C on Si's site with added H near the interface of nitrided SiO2 on the polar faces of 4H-SiC, 0.7 Å into the 4H-SiC from interface 1, the Si face, (0001), of 4H-SiC against nitrided SiO2
functional: HSE06
remark: one site in one model; not checked against measurements
binding energy (positive if bound) relative to interstitial H 4.9 Å into the 4H-SiC (Fermi level at the CBM of 4H-SiC): 2.29 eV